First-principles data

Formula  Symmetry  Method  Remark  Total magnetic moment per atom [Bohr magnetons per atom]
La2SnO5  Pnma  r2SCAN  -  0.00
Ba3 Cl2 Ho2 O5  No. 139  r2SCAN  4f moments left out  0.00
ordered RuTe<sub>0.5</sub>S<sub>1.5</sub>  No. 146  r2SCAN+rVV10  -  0.00
Se5 Ta1  No. 63  r2SCAN+rVV10  -  0.00
C1 Sn2 Ta2  No. 164  r2SCAN  -  0.00
Cs1 Hf2 Sc5 Te12  No. 147  r2SCAN+rVV10  -  0.00
Bi1 I30 Ir1 Sb4 Sc4  No. 1  r2SCAN+D3  -  0.00
Ruddlesden-Popper Sr2TiO4  I4/mmm  r2SCAN+rVV10  -  0.00
Na1 Pd2  No. 194  r2SCAN  -  0.00
C7 Pb3 Zr8  No. 164  r2SCAN  -  0.00
Al1 Cs1 Te4 Zn2  No. 154  HSE06+D3  -  0.00
Lu2TiO5  Cmcm  r2SCANh  -  0.00
Ba1 Pd2 Zn2  No. 139  r2SCAN  -  0.00
N4 Zr3  No. 160  PBEsol  -  0.00
Mg2TeS  Pna21  r2SCAN+rVV10  -  0.00
Y3Ta9O26F  P21/m  r2SCANh  the magnetic order is undecided  0.03
Co2 V1  No. 136  r2SCAN  -  0.72
Ge1 Mn3 Ti2  No. 194  r2SCAN  the magnetic order is undecided  0.18
Ag1 Sc1 Te6 Ti2  No. 162  r2SCAN  -  0.00
Na1 Ni2 Sr2 Zn1  No. 164  r2SCAN+rVV10  -  0.00
As16 In14 Mn1 Na1 Zn1  No. 5  r2SCAN  -  0.12
Co2 Cu1 H1 O4  No. 150  r2SCAN+U  -  0.00
Nb4MoO13  P1  r2SCAN  -  0.00
Sr3SnO  P63/mmc  r2SCAN  -  0.00